Bi(SeO3)Br [P212121] | r²SCAN | EFG tensor eigenvalue Vzz for Br -17.7 ×10²¹ V/m² | EFG asymmetry (Br) 0.62 | absolute value of the nuclear quadrupole coupling constant of bromine 132 MHz | max. NQR freq. (Br) 70.1 MHz